DFT results

* NH₂/H-terminated AlN(101̄0) (one NH₂ on each surface Al, one H on each surface N), band of the Al-N stretch of NH2 bonded to Al (mixed with the rock of NH2 bonded to Al; motion of the slab's own bonds; 5 modes per cell) at the reacting site after the step N-H* + MoO2Cl2 → N-MoO2Cl* + HCl, 0.9 nm² surface cell: rev-vdW-DF2 (remark: not checked against measurements; the product may have lower forms) infrared intensity (per cell, field normal to the surface) 34 km/mol
* otherwise clean Si0.25Ge0.75(001)-2×1, band of the Si-H stretch of SiH bonded to two Ge and Si (one mode per cell) at the reacting site before the step Cl* + H* → HCl(g) (at neighbouring atoms of two dimers in one row (Si-Cl and Si-H)), 2.5 nm² surface cell: rev-vdW-DF2 (remark: not checked against measurements) infrared intensity (per cell, field normal to the surface) 12 km/mol
* β-Si₃N₄(0001) with 6.0 NH₂/nm² and 6.0 NH/nm², band of the Si-N stretch of NH2 bonded to Hf and Si (one mode per cell) at the reacting site after the step N-Hf(NH2)(NEtMe)2* + NH3 → N-Hf(NH2)2(NEtMe)* + HNEtMe (earlier: Hf(NEtMe)4 binds at N-H and loses NEtMe as HNEtMe, then NH3 replaces the grafted group's NEtMe with NH2, releasing HNEtMe), 1.5 nm² surface cell: rev-vdW-DF2 (remark: not checked against measurements; the product may have lower forms) infrared intensity (per cell, field normal to the surface) 30 km/mol
* hydroxylated (001) surface of monoclinic ZrO₂ with 7.5 bridging OH groups per nm², band of the symmetric C-H stretch of CH3 bonded to Si (3 modes per cell) at the reacting site after the step O-H* + SiMe3(NMe2) → O-SiMe3* + HNMe2, 1.1 nm² surface cell: DFT (PBEsol) (remark: not checked against measurements; the product may have lower forms; rough, from few k-points) infrared intensity (per cell, summed over both in-plane directions) 11 km/mol
* surface-hydroxylated α-Al₂O₃(0001) with bridge-bonded OH at an areal density of 15.3 nm⁻², band of the Al-O stretch of OH bonded to two Al and Hf (mixed with the Al-O stretch of OH bonded to two Al; one mode per cell) at the reacting site after the step O-H* + O-Hf(OH)3* → (O)2Hf(OH)2* + H2O (earlier: HfCl4 binds at O-H and loses Cl as HCl, then H2O replaces the grafted group's Cl with OH, releasing HCl (three times)), 1.4 nm² surface cell: rev-vdW-DF2 (remark: not checked against measurements; the product may have lower forms; less sure, as it couples to atoms that were held) infrared intensity (per cell, field normal to the surface) 0.1 km/mol
* bare Si(111)-2×2 with adatoms, band of the antisymmetric deformation of GeH3 bonded to Si (4 modes per cell) at the reacting site after the step Ge2H6(g) → GeH3* + GeH3* (at an adatom and the nearest rest atom (bare Si and bare Si)), 1.5 nm² surface cell: rev-vdW-DF2 (remark: not checked against measurements; the product may have lower forms) infrared intensity (per cell, field normal to the surface) 0.2 km/mol
* bare Mo(110), band of the C-O stretch of O bonded to C and two Mo (the lower in wavenumber of 2 such; one mode per cell) at the reacting site after the step W(CO)6 → W(CO)5* + CO*, 1.1 nm² cell: r²SCAN+rVV10 (remark: not checked against measurements; the product may have lower forms) infrared intensity (per cell, field normal to the surface) 1.2 km/mol
* (2×2)-O/Ru(0001), 0.25 ML in hcp hollow sites, band of the wag of CH2 bonded to C and two Ru (mixed with the rock of CH3 bonded to C; one mode per cell) at the reacting site after the step ZnEt2 → ZnEt* + Et*, 1.0 nm² surface cell: DFT (PBEsol) (remark: not checked against measurements; the product may have lower forms) infrared intensity (per cell, field normal to the surface) 0.2 km/mol